Calculated properties

| Formula | Space group | Case | Functional | Remark | Result |
|---|---|---|---|---|---|
| iridium | Fm-3m | vacancy paired with C at an interstitial site (V_Ir–C_i) | DFT-r2SCAN | - | Ω_rel (supercell size: 216 sites) 1.8 Å³; minimum interatomic distance between the defect atom and Ir 1.99 Å; d(C–vac) 1.85 Å; Bader charge of the C defect atom -0.59 e |
| cubic Y2O3 | Ia-3 | Bi on Y's site, in its lowest form at each charge | DFT-r2SCAN | not checked against measurements | relaxation volume ΔV_rel of the 0 charge state 5.1 Å³; formation energy sensitivity to equibiaxial tensile strain in the (001) plane for the defect with charge 0, ∂E_form/∂ε -47 meV/%; dE_f/dε for uniaxial stress ∥ [110] (ε > 0 in tension, q = 0, min. over orientations) -22 meV/%; highest slope of formation energy vs. tensile strain among defect orientations, uniaxial stress along [110], charge 0 -16 meV/% |
| diamond (carbon) | - | native C interstitial paired with a Sn substitutional (C_i–Sn_C), energetically preferred configuration in each charge state | DFT-r2SCAN | depends on the cell's size | V_rel (q = +1, EF = VBM) 26.9 Å³; relaxation volume in charge state +1 with the Fermi level at the conduction band minimum 27.7 Å³; minimum dE_f/dε over defect orientations for biaxial tensile strain in the (001) plane, q = +1, EF at the VBM -1519 meV/%; max. slope of formation energy vs. (001) biaxial tensile strain across orientational variants of the defect, q = +1, EF = VBM -1019 meV/%; strain derivative of the defect formation energy for uniaxial stress along [110] (tensile strain positive), charge state +1, EF at the VBM, minimum over defect orientations -871 meV/%; strain coefficient of the formation energy (tension positive) for uniaxial loading along [110] with free lateral relaxation, most positive over orientations, charge +1, Fermi level at EV -471 meV/% |
| monoclinic hafnia | P21/c | Cu at an interstitial site paired with Sc at the Hf position (Cu_i–Sc_Hf), energetically preferred configuration in each charge state | DFT-HSE06 | not checked against measurements | relaxation volume ΔV_rel of the 0 charge state 5.3 Å³; formation energy sensitivity to equibiaxial tensile strain in the (001) plane for the defect with charge 0, ∂E_form/∂ε -86 meV/%; formation energy change per unit tensile strain under [100] uniaxial stress, defect charge 0 -47 meV/% |